First-principles data

Sc5Zr2TiN8 (I4/mmm), spin-orbit: if heavy by r2SCAN with the coupling to phonons → electronic heat capacity coefficient calculated with r2SCAN, after any correction for spin-orbit interaction 10.92 mJ/(mol K²)
Li3Nb7Pd2 (P4/mmm), spin-orbit: if heavy by r2SCAN with the coupling to phonons → electronic heat capacity coefficient calculated with r2SCAN, after any correction for spin-orbit interaction 41.32 mJ/(mol K²)
SrCu2Si2 (I4/mmm) by r2SCAN with the coupling to phonons → electronic heat capacity coefficient calculated with r2SCAN, after any correction for spin-orbit interaction 4.71 mJ/(mol K²)
TiNb3V7Mo (Cm) by r2SCAN with the coupling to phonons → electronic heat capacity coefficient calculated with r2SCAN, after any correction for spin-orbit interaction 35.36 mJ/(mol K²)
Ta3NbC4 (Cmmm) by Eliashberg theory (on r2SCAN's linear response, with PBEsol's spin-orbit correction) → electronic heat capacity coefficient calculated with r2SCAN, after any correction for spin-orbit interaction 11.12 mJ/(mol K²), anisotropic Migdal–Eliashberg critical temperature Tc (r²SCAN, SOC-corrected where applicable) 11.9 K, electron-phonon coupling constant 0.93, r2SCAN-based isotropic Migdal–Eliashberg critical temperature corrected for spin-orbit interaction where applicable 11.9 K, superconducting gap variation across the Fermi surface (r2SCAN, SOC-corrected where applicable) 25 %, London magnetic penetration depth of the defect-free crystal (r2SCAN plus any SOC correction) 37 nm
HfRuP (P4/nmm) by Eliashberg theory (on r2SCAN's linear response, with PBEsol's spin-orbit correction) → electronic heat capacity coefficient calculated with r2SCAN, after any correction for spin-orbit interaction 7.70 mJ/(mol K²), anisotropic Migdal–Eliashberg critical temperature Tc (r²SCAN, SOC-corrected where applicable) 5.8 K, electron-phonon coupling constant 0.74, isotropic Migdal–Eliashberg critical temperature 5.1 K, superconducting gap variation across the Fermi surface (r2SCAN, SOC-corrected where applicable) 51 %, London magnetic penetration depth of the defect-free crystal (r2SCAN plus any SOC correction) 61 nm; vs experimental value: HfRuP (hexagonal Fe2P type, P-62m): superconducting temperature = 13 K
Sc2H2S (P-3m1), spin-orbit: if heavy by r2SCAN with the coupling to phonons → electronic heat capacity coefficient calculated with r2SCAN, after any correction for spin-orbit interaction 2.24 mJ/(mol K²)
Zr5Mo (C2/m), spin-orbit: if heavy by r2SCAN with the coupling to phonons → electronic heat capacity coefficient calculated with r2SCAN, after any correction for spin-orbit interaction 30.58 mJ/(mol K²)